Computed values

When Ti2AuH2 [I4/mmm, #139] is calculated with PBEsol, the formation energy from the elements is -0.51 eV/atom.
We ran LDA on ordered Mg0.5Zn0.5O [Pmn21, #31] (+1.6% biaxial strain in (001), no Poisson relaxation) and found that its energy difference ΔE with respect to the unstrained lattice is 5.351 meV/atom and its average of the two in-plane principal stresses (tension taken as positive) is 4.665 GPa.
We ran r2SCAN on BiAuOSe [Cmme, #67] and found that its average DOS within approximately ±0.2 eV of the Fermi level is 0.017 states/eV per atom.
When Ge2N2S [I4/mmm, #139] is calculated with r2SCAN+SOC, the volume per atom is 15.6 Å³/atom.
When Sb3GaN2As2 [Cmm2, #35] (same cell size and shape as In3GaN2As2) is calculated with N12, the theoretical electronic band gap is 0.00 eV.
When InAl4As4Sb [Imm2, #44] is calculated with AM05, the theoretical electronic band gap is 0.95 eV.
We ran PET-OMat-S (machine-learned potential) on Ni4In5Sn3 [P-43m, #215] and found that its G_VRH is 35.42 GPa, its E_VRH is 92.37 GPa, its C11 is 131.4 GPa, its C12 is 52.15 GPa, its C44 is 32.86 GPa and its highest zone-center phonon frequency of the computed cell is 184.7 cm⁻¹.
We ran PBEsol on Na5CuSb2 [R-3m, #166] and found that its theoretical minimum direct band gap is 0.815 eV.